DFT results

Cd2ZnTe2Se (Cmc21) was studied in a fit to the RPA's screening (on r²SCAN's bands), where its inverse screening radius equals 1.16 Å⁻¹.
Zr₂InC MAX phase was studied in r2SCAN, where its bulk modulus B equals 127 GPa. Experimentally, it has a bulk modulus of 127 GPa (MAX phase).
Within r2SCAN, GdLu₃O₆ (Ibca, No. 73) is found to have a shear modulus of elasticity of 70 GPa and an elastic modulus (E) of 182 GPa.
ZrCuSiAs (P4/nmm) was studied in r2SCAN, where its volume equals 16.2 Å3/atom.
Within r²SCAN+D4, the (001) surface of Ta5Se2 (I4/mmm) is found to have a specific surface energy of 0.20 J/m^2.
Within r²SCAN+rVV10, the (100) surface of Bi4As3Se (Pm) is found to have a specific surface energy of 0.40 J/m^2.
Within G0W0@r²SCAN (with r²SCAN's spin-orbit coupling added), Ag2In2Te3S (C2) is found to have a minimum vertical band gap from one-shot GW with spin-orbit coupling of 0.98 eV and a theoretical difference between the direct and fundamental band gaps (G0W0+SOC) of 0.00 eV.
Within r²SCAN+DMFT at 600 K, paramagnetic, GaRuO4 (P21/c) (double counting: following, kelvin: 600) is found to have a paramagnetic DMFT band gap of 0.0 eV, a maximum persistent local moment μ_loc (one Cartesian component, paramagnetic DMFT) of 2.17 Bohr magnetons and a largest equal-time local moment along one axis in DMFT of 2.54 Bohr magnetons.
ordered YIn₀.₇₅Al₀.₂₅As₂O₈ (I-42m, No. 121) was studied in B3LYP, where its formation energy from the elements equals -2.03 eV per atom.
Within r2SCAN, VAl₅ (P6₃22, No. 182) is found to have a formation energy from the elements of -0.17 eV per atom.
Within r2SCAN, the (010) surface of Sc2GaTe (Cmcm) is found to have a work function of 3.78 eV.
The (101) surface of Ti5GaSb2 (I4/mcm) was studied in r2SCAN (remark: on (101), nearest to Ti), where its r2SCAN H₂O* dissociation barrier equals 0.14 eV and its ETS for H₂O dissociation in r2SCAN equals -1.076 eV.